Calculated properties

Mg6Y6Rh2Ag2ZnAu in P-6 by DFT-LDA (remark: doubtful: it includes the strain energy of another functional's geometry) → mixing energy relative to Mg3Y3RhAgZn and Mg3Y3RhAgAu in the P-6 structure 2.484 meV atom⁻¹